orthorhombic Ag₂Au₃Sb in Cmmm | r²SCAN | states at the Fermi level: 0.27 per eV per atom
cubic YScGaAl in F4̄3m | r²SCAN | states at the Fermi level: 0.41 per eV per atom
cubic MgNbNiIr in F4̄3m | r²SCAN | states at the Fermi level: 0.083 per eV per atom
orthorhombic Ti₃RhPd₂ in Pmmm | r²SCAN | states at the Fermi level: 0.86 per eV per atom
orthorhombic LaY₂Zn₄Si₄ in Immm | r²SCAN | states at the Fermi level: 0.27 per eV per atom
orthorhombic Mg₂Au₂Zn in Immm | r²SCAN | states at the Fermi level: 0.33 per eV per atom
orthorhombic V₁₂CoGe₃ in Pmmm | r²SCAN | states at the Fermi level: 1.04 per eV per atom
tetragonal Ba₄NTe₂ in I4/mmm | r2SCAN+rVV10 | states at the Fermi level: 0.49 per eV per atom
monoclinic Ni₃Mn(PO₄)₄ in Pm | r2SCAN+U | states at the Fermi level: 0.088 per eV per atom
monoclinic Ta₂NiTe₆ in C2/m | r2SCAN+rVV10 | states at the Fermi level: 0.28 per eV per atom
Ba4Ag in Fdd2 | r²SCAN | states at the Fermi level: 0.78 per eV per atom
monoclinic Y₅BiSe₄ in C2/m | r2SCAN+rVV10 | states at the Fermi level: 0.48 per eV per atom